Simulation summary

Formula  Case  Method  Remark  Surface binding energy of the solute relative to a substitutional site in bulk Mo, negative for binding, at the most stable site on either fracture surface [eV]
Ca at the Σ7 (321)[-111] symmetric tilt grain boundary in bcc Mo  one solute per 0.93 nm² of boundary area  r²SCAN  not checked against measurements  -4.47